Calculated properties

MGGAC gives β-OsP4 a median energy of optical transitions of 5.194 eV.
DFT (r2SCAN) predicts that Lu2Sn2O7 (space group Fd-3m) has a median energy of optical transitions of 9.636 eV.
DFT (PBEsol) predicts that T-YTaO4 (space group I41/a, tetragonal) has a median energy of optical transitions of 8.474 eV.
HLE17 gives TiSn3S6Se2 (space group R-3m) a median energy of optical transitions of 3.626 eV.
hybrid DFT (HSE06) gives Sr2Sb2O2Se3 (space group C2/m, monoclinic) a median energy of optical transitions of 3.336 eV.
DFT (r2SCAN) predicts that Pb8Se3S5 (space group P2/m) has a median energy of optical transitions of 3.144 eV.
M06-SX gives Mg2TeSe (space group P4/mmm) a median energy of optical transitions of 5.962 eV.
DFT (r2SCAN) predicts that SrInGaS4 (space group I222) has a median energy of optical transitions of 6.490 eV and a formation energy referenced to the I422 phases of SrIn2S4 and SrGa2S4 of 2.866 meV per atom.
DFT (r2SCAN) gives Na4La2TcReN8 (space group C2, monoclinic) a median energy of optical transitions of 4.996 eV.
DFT (r2SCAN) predicts that the point defect Pb_Ge in ordered Ge1.5Si1.5N4 (space group P-6, hexagonal) (1-in-6 replacement) has a median energy of optical transitions of 9.226 eV.
EV93 gives Se2O (space group C2, monoclinic) a median energy of optical transitions of 3.634 eV.
hybrid DFT (HSE06) predicts that MgAl2GeN4 (space group Amm2, orthorhombic) has a median energy of optical transitions of 9.523 eV.
LC-ωPBE gives BeZn4Te5 (space group Cm) a median energy of optical transitions of 10.21 eV.
DFT (PBEsol) gives Mg2Sn3GeO6 (space group Cm, monoclinic) a median energy of optical transitions of 4.800 eV.